{"formula": "MgAsTe", "sg": "Pmn21, orthorhombic", "xc": "HISS", "N(E) within ~0.2 eV of EF [states/eV per atom]": 0.306}
{"formula": "Ga2AlPTe3", "sg": "Cm", "xc": "r2SCAN", "frequency of the lowest Γ-point optical mode (negative values denote imaginary frequencies) [1/cm]": 37.78}
{"formula": "CsOsF6", "sg": "R-3", "case": "+3% uniaxial strain along [1-100], other dimensions held", "xc": "HSE06", "frequency of the lowest Γ-point optical mode (negative values denote imaginary frequencies) [1/cm]": 12.29}
{"formula": "ZrSSe", "sg": "P21/m, monoclinic", "xc": "HSE06+D3", "closest interatomic contact involving zirconium [angstrom]": 2.548}
{"formula": "IrAg3", "sg": "Cmmm, orthorhombic", "xc": "vdW-DF3-opt2", "volume per atom [Å^3/atom]": 16}
{"formula": "Lu2BiPO6", "sg": "R3m, rhombohedral", "xc": "r2SCAN+rVV10", "conduction-band effective mass [mₑ]": 0.89}
{"formula": "Pb2SnSTe2", "sg": "P3m1", "case": "+1.6% biaxial strain in the (0001) plane, other dimensions held", "xc": "r2SCAN", "mean distance to the closest neighbouring atom [angstrom]": 3.068, "shortest Te nearest-neighbour distance [angstrom]": 3.107, "longest Te bond length in the first coordination shell [angstrom]": 3.419}
{"formula": "Na2Li2ZrO4", "sg": "C2/m, monoclinic", "xc": "r2SCAN", "calculated bandgap energy [eV]": 4.1}
{"formula": "TaWSe3Te", "sg": "P3m1, trigonal", "case": "biaxial ε∥ = -1.5%, (0001) plane", "xc": "r2SCAN+rVV10", "remark": "without LO-TO splitting", "highest Γ-point phonon frequency [1/cm]": 299}
{"formula": "Ca2SiSe2S2", "sg": "Cc, monoclinic", "xc": "r2SCAN", "calculated bandgap energy [eV]": 3.2}
{"formula": "LaAuGa2", "sg": "R-3m, rhombohedral", "case": "biaxial ε∥ = -3%, (0001) plane", "xc": "r2SCAN+SOC", "volume per atom [Å^3/atom]": 22}
{"formula": "Ta2Ti3Ir", "sg": "R-3m, rhombohedral", "xc": "r2SCAN", "N(E) within ~0.2 eV of EF [states/eV per atom]": 0.804}